Computed values

LiNbRuSi (space group F-43m) by r2SCAN => bulk modulus B0 190 GPa
In4P3Bi (space group I-42m) by GFN1-xTB (tight binding) => bulk modulus B0 58 GPa
NiCuAl (space group Imma) by MACE-MPA-0 (machine-learned potential) => bulk modulus B0 139 GPa
Ni3CuIn2 (space group P3m1) by SevenNet-0 (machine-learned potential) => bulk modulus B0 124 GPa
SrAuP (space group I-4m2) by HSE06 => bulk modulus B0 70 GPa
LaHfBiO6 (space group P312) by r2SCAN => bulk modulus B0 127 GPa
Sc5Co4Ge (space group P4/mmm) by PBEsol => bulk modulus B0 114 GPa
ordered Hg0.75Zn0.25Te (space group Pc) by Stillinger-Weber (force field) => bulk modulus B0 45 GPa
HfSe2 (hafnium diselenide) (space group R-3m) by r²SCAN+D3(BJ) => bulk modulus B0 34 GPa
MoW3Se7Te (space group P3m1) by GFN1-xTB (tight binding) => bulk modulus B0 57 GPa
IrCo6Ti5 (space group Cmmm) by SevenNet-l3i5 (machine-learned potential) => bulk modulus B0 181 GPa
W2Mo5 (space group I4/mmm) by SevenNet-l3i5 (machine-learned potential) => bulk modulus B0 281 GPa
ScMoFe (space group Imma) by SevenNet-0 (machine-learned potential) => bulk modulus B0 115 GPa
LiGaCl4 (lithium tetrachlorogallate) (space group I-4) by PET-MAD-S 1.6 (machine-learned potential) => bulk modulus B0 7 GPa
MnRuFeAl (space group F-43m) by PBEsol (remark: not the ground state) => bulk modulus B0 221 GPa
Na2MnS2 (space group Ibam) by PBEsol (remark: not the ground state) => bulk modulus B0 33 GPa
Cd4MgS4Te (space group Imm2) by r2SCAN => bulk modulus B0 56 GPa
Zr3PdNi3As4 (space group Pm) by PET-OMat-S (machine-learned potential) => bulk modulus B0 131 GPa
Ta5C4N (space group R-3m) by r2SCAN => bulk modulus B0 334 GPa
BaSrIn2Al2Te8 (space group P422) by PET-MAD-S 1.6 (machine-learned potential) => bulk modulus B0 24 GPa
TaCo4Al5 (space group P4/mmm) by MACE-MPA-0 (machine-learned potential) => bulk modulus B0 188 GPa
TiNb4C4 (space group I4/m) by PET-MAD-S 1.6 (machine-learned potential) => bulk modulus B0 214 GPa
CaFeNiSi2 (space group I-4m2) by PBEsol => bulk modulus B0 122 GPa
In2B2As3Bi (space group Fmm2) by PET-OMat-S (machine-learned potential) => bulk modulus B0 59 GPa